r2SCAN+D3(BJ) gives an atomically thin sheet of In2TeSe (#8) (1L nanosheet) (remark: doubtful) an ionization potential of 5.85 eV. LDA predicts that an atomically thin sheet of Janus PtSSe (#156) (2 layers thick) (remark: doubtful) has an ionization potential of 5.78 eV.